SevenNet-l3i5 (machine-learned potential) gives NiPtAgCuGa4 in Pmm2 an atomic volume of 16 Å3/atom.